DFT results

crystal	space group	case	functional	result	expt.
Y2Ir4CuP3	P-4m2, no. 115	-	r2SCAN-L	mean density of states in a window of roughly ±0.4 eV centred on EF 0.351 states/eV per atom	-
NbAu2	P6/mmm, no. 191	Na substitutional on Nb (NaNb), 1 in 9	DFT-r2SCAN	mean density of states in a window of roughly ±0.4 eV centred on EF 0.390 states/eV per atom	-
Ta3Mo5	Cmmm	-	vdW-DF2	mean density of states in a window of roughly ±0.4 eV centred on EF 0.584 states/eV per atom	-
Pd5In6	C2/m, no. 12	Ag substitutional on Pd (AgPd) (site 3 of 3), 1 in 15	DFT-HSE06	mean density of states in a window of roughly ±0.4 eV centred on EF 0.263 states/eV per atom	-
HfTa5C5	C2/m, no. 12	neutral Ta vacancy (VTa) (site 1 of 3), 33-atom cell	DFT-r2SCAN	mean density of states in a window of roughly ±0.4 eV centred on EF 0.277 states/eV per atom	-
RuCu3Al4	P4/mmm, no. 123	-	DFT-HSE06	mean density of states in a window of roughly ±0.4 eV centred on EF 0.279 states/eV per atom	-
Heusler Co2MnGa	Fm-3m	-	DFT-r2SCAN	mean density of states in a window of roughly ±0.4 eV centred on EF 0.735 states/eV per atom; spin polarisation of the electronic states near the Fermi level 15.88 %; maximum spin magnetic moment on a single atom 2.977 μ_B	ordered moment 3 μB (L21, for Mn)
ScNi2Pt3	Cmmm, no. 65	-	vdW-DF-cx	mean density of states in a window of roughly ±0.4 eV centred on EF 0.968 states/eV per atom	-
Ti3W	Cmcm, no. 63	neutral W vacancy (VW), 32-atom cell	r2SCAN+rVV10	mean density of states in a window of roughly ±0.4 eV centred on EF 1.248 states/eV per atom	-
La8Ge5Sb	I-4, no. 82	-	vdW-DF2	mean density of states in a window of roughly ±0.4 eV centred on EF 0.696 states/eV per atom	-
VPd2Ag	P4/mmm	-	AM05	mean density of states in a window of roughly ±0.4 eV centred on EF 0.873 states/eV per atom	-
CaNi2O5	Pmmn	-	DFT-HSE06	mean density of states in a window of roughly ±0.4 eV centred on EF 0.002 states/eV per atom; maximum spin magnetic moment on a single atom 0.846 μ_B	-
Al4AsPSb2	P2/m, no. 10	-	SCAN+rVV10	mean density of states in a window of roughly ±0.4 eV centred on EF 0.331 states/eV per atom	-
Ca2Mg3Ag	P6_3/mmc, no. 194	-	r2SCAN+SOC	mean density of states in a window of roughly ±0.4 eV centred on EF 0.584 states/eV per atom	-
VMo2	I4/mmm, no. 139	neutral interstitial C atom (C_i), 27-atom cell	DFT-HSE06	mean density of states in a window of roughly ±0.4 eV centred on EF 0.391 states/eV per atom	-
Ca2Pd3AgAs4	P-4m2, no. 115	Mg substitutional on Ag (MgAg), 1 in 4	r2SCAN+SOC	mean density of states in a window of roughly ±0.4 eV centred on EF 0.338 states/eV per atom	-